Q: What does DFT (LDA) give for α-WB (I41/amd) (-2% biaxial strain in the (001) plane) (remark: doubtful)?
A: The strain energy is 16.77 meV/atom.

Q: What does MACE-MPA-0 (machine-learned potential) give for BaPbTi2O6 (Pmm2) (-1.5% biaxial strain in the (100) plane)?
A: The strain energy is 2.288 meV/atom and the mean in-plane stress (negative in compression) is -1.819 GPa.